| Crystal | Space group | Case | Functional | V_Cd formation energy (RPA-corrected) [eV] |
|---|---|---|---|---|
| CdAl2SnAs4 | I-4 | neutral Cd vacancy | r²SCAN with the RPA's correction | 3.01 |
| CdSiP2 chalcopyrite | - | V_Cd (q = 0) defect | r²SCAN with the RPA's correction | 3.38 |